HISS predicts that a vacant O site with NH introduced, located close to where amorphous SiO$_2$ meets amorphous InGaZnO$_4$ in model 2 (2.3 Å into the amorphous InGaZnO4 from interface 1) (remark: one site in one model; shallow levels aren't counted; the passivant doesn't stay bonded at the defect; includes a wider rearrangement of the stack) has a stable charge with the Fermi level at the VBM of amorphous InGaZnO4 of 4 e and a stable charge with the Fermi level at the CBM of amorphous InGaZnO4 of 0.00 e. ωB97X-D3(BJ) gives the transition state of the gas-phase ligand exchange RuCp2 + AlH3 → RuHCp + AlH2Cp (singlet path, step 1 of 2) a Al-C distance (bond that the reaction forms) of 2.28 Å and a Al-C Mayer bond order (bond that the reaction forms) of 0.45. r2SCAN+rVV10 predicts that the etch step (*Si)2(*SiH)SiF + HCl(g) → (*Si)(*SiH)SiClF + *SiH (HCl breaking the Si-Si back bond) on dimer-reconstructed Si(100)-(2×1) surface with each dimer atom capped by one H (1.18 nm² cell) (remark: not checked against measurements) has an adsorption energy before reaction (negative if bound) of -0.26 eV and a reaction energy (from the separated reactants to the product) of -0.46 eV. rev-vdW-DF2 predicts that outward diffusion of O at the Ru(0001) surface (the most weakly bound atom of an adsorbed layer of 5.2 O atoms/nm² (3 per cell), with the others left on the surface, from its most stable site 2.15 to 4.3 Å deep to that up to 2.15 Å deep) (remark: not checked against measurements) has an overall barrier (without zero-point energy) of 1.48 eV, a zero-point correction to the barrier of -0.03 eV and a rate prefactor (300 °C) of 8.7e+12 s⁻¹. optB88-vdW//rev-vdW-DF2 predicts that *CH$_3$C(O)$_2$CHC(CH$_2$)O + *O → *CH$_3$C(O)$_2$CC(CH$_2$)O + *OH on Rh(211) (remark: the same calculation in rev-vdW-DF2 missed its lab check) has an activation barrier from the separately adsorbed reactants of 1.69 eV. HSE06 predicts that N on O's site next to a vacancy of In in InGaZnO4 in P2/m (with its cations ordered, in its lowest form at each charge) (remark: depends on the cell's size; not checked against measurements) has a change in formation energy at a hydrostatic volume change of -1.5% (charge +2, Fermi level at the valence band top) of 234 meV, a change in formation energy at a hydrostatic volume change of +1.5% (charge +2, Fermi level at the valence band top) of -262 meV, a change in formation energy at -2% biaxial strain in the (001) plane (charge +2, Fermi level at the valence band top) of -554 meV, a change in formation energy at +2% biaxial strain in the (001) plane (charge +2, Fermi level at the valence band top) of 313 meV, a change in formation energy at -1% strain under uniaxial stress along [100] (charge +2, Fermi level at the valence band top) of -2 meV and a change in formation energy at +1% strain under uniaxial stress along [100] (charge +2, Fermi level at the valence band top) of -14 meV. scalar-relativistic r2SCAN predicts that a pair of neutral Ar and Lu atoms in vacuum (lowest electronic state found, the interaction energy over the bare nuclei's repulsion) (remark: not checked against measurements) has a screening function (3.5 Å apart) of 8.19e-06. PBEsol predicts that Rh4 cluster on Ag(111) (unreacted with the surface) (remark: the same calculation in r2SCAN+rVV10 missed its lab check; its magnetic state differs between methods) has an energy of the heaped or upright form less the flat-lying form of 0.94 eV. r2SCAN+rVV10 gives the reaction N-H* + Hf(MeCp)2Me(OMe) → N-Hf(MeCp)2Me* + MeOH (with that N pulled off the surface, so that the unit has no bond to the surface; Hf(MeCp)2Me(OMe) = methoxo(methyl)bis(methylcyclopentadienyl)hafnium) on AlN(0001), with NH2 on three in four of the top Al atoms and NH3 on the rest (1.00 nm² cell) (remark: a product has no bond to the surface, and might desorb; the polar slab has an unscreened field) a length of the new Hf-N bond in the product of 2.04 Å. r2SCAN-D4//ωB97X-D3(BJ) predicts that the reactant complex (RC) for MoO$_2$Br$_2$ + SiH(OSiH$_3$)$_3$ → MoH(O)$_2$Br + SiBr(OSiH$_3$)$_3$ in the gas phase (singlet; second reactant: a molecular model of a hydride; surface modeled: silica) (remark: not checked against measurements) has an enthalpy at 298 K relative to the separated reactants of -19.5 kJ/mol. HSE06 predicts that interstitial C in HfZrO4 in P-1 (an ordered alloy) has a distance from the C atom to its nearest neighbour, O (charge +4) of 1.28 Å, a distance from the C atom to its nearest neighbour, O (charge +2) of 1.31 Å, a distance from the C atom to its nearest neighbour, O (charge +1) of 1.40 Å and a distance from the C atom to its nearest neighbour, O (charge 0) of 1.45 Å. rev-vdW-DF2 predicts that an ordered monolayer of the phosphonic acid C6H7O3P (R-PO(OH)2 → RPO3H* + H*, R = phenyl, H* on a surface anion) on ZrO$_2$($\bar{1}$11) (monoclinic, clean surface) (2.25 molecules per nm², 1 per cell) (remark: this kind of calculation missed its lab check; protons moved, so the layer isn't quite the equation's product) has a monolayer thickness (from the uncoated surface's top atom to the molecules', not counting H) of 6.0 Å. HSE06-D3(BJ)//r2SCAN+rVV10 predicts that the reaction O-[C4H12NSi]* + RuCp2 → O-Ru(C5H5)* + [C4H12NSi]C5H5 (RuCp2 = bis(cyclopentadienyl)ruthenium) at a full inhibitor layer of bis(dimethylamino)dimethylsilane (bound by SiMe2(NMe2)2 + H* → SiC4H12N* + C2H7N; 2.1 per nm²) on non-crystalline SiO$_2$ with 4.1 surface OH groups per square nanometer (1.45 nm² cell) (remark: not checked against measurements; a higher saddle may lie on the way; from a constrained structure, not a true saddle; one patch of a glass that a learned potential made; the slab has a lower form) has a transition-state energy (relative to the separated reactants) of 3.78 eV and an activation barrier (from the adsorbed state) of 4.56 eV. rev-vdW-DF2 predicts that a single Pt-for-Al substitution 4.4 Å under the mixed Al–Ir termination of IrAl(110) (remark: this method missed its lab check on pure metals) has a substitution energy (Pt taken from solid Pt, Al returned to solid Al) of 3.43 eV. optB88-vdW on rev-vdW-DF2 geometries predicts that an ordered monolayer of the carboxylic acid C11H5F17O2 (R-COOH → RCOO* + H*, R = 1H,1H,2H,2H-perfluorodecyl, H* on a surface anion) on WO$_3$(001) (monoclinic, clean surface) (3.69 molecules per nm², 2 per cell) (remark: not checked against measurements; protons moved, so the layer isn't quite the equation's product) has a reaction energy per molecule (from the uncoated surface and the gas, negative if favourable) of -2.63 eV. RPBE ΔSCF on r2SCAN+rVV10 geometries predicts that a Hf atom (bonded to 4 N, and to N of the surface) of intact adsorbed Hf(NMe2)4 on bare TiN(100) (coverage 0.86 per nm²) (remark: not checked against measurements; less sure for a transition metal in a compound) has a core-level Hf 4f7/2 binding-energy shift (relative to Hf bonded to 4 N in gaseous Hf(NMe2)4, after adding the adsorbate-free surface's work function) of -1.59 eV.